Simulation summary

[HISS] α-quartz SiO2 (space group #154), niobium substitutional on silicon, overall spin moment 1 μB when the defect charge is 0, 2 μB when it is -1 (remark: such values missed their lab check): emission FWHM at 0 K for hole capture in charge state -1 = 0.65 eV
[PBEsol with a finer k-mesh on r²SCAN+rVV10 geometries] shorted FeCAP made of (111)-oriented Pca21 Hf0.5Zr0.5O2 and Ru(0001) electrodes, 6 cation planes thick, ordered alloy, hcp Ru strained to fit the film, abrupt single-domain model, polarization counted from cubic fluorite, with 1/2 O added and 1/2 H added for each outermost cation at its top interface, polarized toward the top interface (remark: the same calculation in HSE06 missed its lab check; the film became distorted at an interface): electron SBH at the interface on the tail side of the polarization vector = 1.71 eV, EC − EF at the interface that the polarisation points towards = 2.27 eV, depth of the valence-band maximum below the electrode Fermi level (P away from the interface) = 2.37 eV, hole SBH at the interface on the head side of the polarization vector = 1.81 eV
[r²SCAN+rVV10] vacuum-separated Hf0.5Zr0.5O2 (-101) slab containing 8 cation layers and constructed from the monoclinic structure (space group P21/c), clean (2×1) slab, Hf planes alternating with Zr planes (remark: not checked against measurements): surface stress fxx (x along the 10.42 Å cell edge, tensile > 0) = -3.56 N/m, surface stress perpendicular to the 10.42 Å cell edge (tensile positive) = 1.76 N/m, absolute shear surface stress along the 10.42 Å lattice vector = 0.02 N/m
[RPBE-D3//r²SCAN+rVV10] SiH2Cl2 on OH-terminated hexagonal La2O3(0001) with 10.0 OH per square nanometre, coverage 0.83 per nm², reacted: split into SiH2 (on O) and 2 × Cl (on La), 2 Si-Cl bonds opened (remark: not checked against measurements; one of several forms of this termination; the surface is metastable, as it has a lower form; other products may be lower): reactive chemisorption energy, gas-phase reference (negative = exothermic) = -2.87 eV